Q: What does HSE06 give for Au_Ir in Mg2IrAl3 [R-3m] (1 out of 8)?
A: The substitutional energy is 1.63 eV.

Q: What does PET-OMAD-S (machine-learned potential) give for Mg_V in V2GaC [P6_3/mmc] (1 out of 16)?
A: The substitutional energy is 1.83 eV.